Calculated properties

[DFT-r2SCAN] Al₅S₈ (No. 216): mean Bader charge (Al) = 2.37 e, mean Bader charge (S) = -1.48 e
[r2SCAN+rVV10] Pr(HSeO₃)(SeO₃) (No. 29): hole density of states mass = 5.6 m_e, effective density of valence states at 300 K = 3.3e+20 per cm³, distance to the next valence band = 0.00 eV
[DFT-r2SCAN] InGa₂F₉ (No. 150): mean Bader basin volume (In) = 11.8 Å³, mean Bader basin volume (Ga) = 6.4 Å³, mean Bader basin volume (F) = 14.1 Å³
[DFT-r2SCAN] LiSmS₂ (No. 166): formation energy = -2.1 eV per atom
[r2SCAN+rVV10] PuOCl₂ (No. 71): hole mass within layers = 1.6 m_e, hole density of states mass = 2.8 m_e, effective density of valence states at 300 K = 1.2e+20 per cm³, distance to the next valence band of its spin = 0.00 eV, distance to the valence top of the other spin = 1.43 eV
[r2SCAN+U] Ra₂CrNbO₆ (No. 225): electrons per atom (filled shells, Cr 3d) = 4.1, band centre from the valence band top (filled shells, Cr 3d) = -2.22 eV, electrons per atom (filled shells, Nb 4d) = 2.7, band centre from the valence band top (filled shells, Nb 4d) = -3.72 eV, electrons per atom (filled shells, O 2p) = 5.1, band centre from the valence band top (filled shells, O 2p) = -2.38 eV
[DFT-r2SCAN] Sr₂Ca₇Mg₂ (No. 12): mean Bader basin volume (Sr) = 29.1 Å³, mean Bader basin volume (Ca) = 35.9 Å³, mean Bader basin volume (Mg) = 73.6 Å³
[r2SCAN+U] Ac₃MnGa₂O₉ (No. 12): energy above hull = 19 meV/atom, density = 9.09 g/cm³, formation energy with spin-orbit coupling = -3.016 eV/atom
[DFT-r2SCAN] La₂Au₄SnBi (No. 164): wavelength (dip in reflectance) = 530 nm, reflectance (dip in reflectance) = 45 %
[r2SCAN+rVV10] Zn4MnTe4Se (I-4): bulk over shear modulus = 2.38, longitudinal sound speed = 3.87 km/s, transverse sound speed = 2.01 km/s, mean sound speed = 2.25 km/s, Debye temperature = 222 K, minimum lattice thermal conductivity = 0.48 W/(m K)
[r2SCAN+rVV10] CsTlSc₂Br₈ (No. 148): distance to the next valence band = 0.30 eV
[DFT-r2SCAN] La5Sn4 (C2/m): magnetisation = 0.014 T, spin polarisation at Fermi level = -3 %
[DFT-r2SCAN] MgHf₃Ni₈ (No. 160): states at the Fermi level = 0.54 per eV per atom
[DFT-r2SCAN] SrIrCuGe2 (I-4m2): volume = 19 Å³ per atom
[DFT-r2SCAN] ZrFe₂B₂ (No. 139): colour CIELAB (L*) = 78, colour CIELAB (a*) = 1, colour CIELAB (b*) = 2, colour CIELAB (C*) = 2
[DFT-r2SCAN] Ba₂RhPd (No. 11): resistivity times mean free path along worst axis = 60.7 ×10⁻¹⁶ Ω m²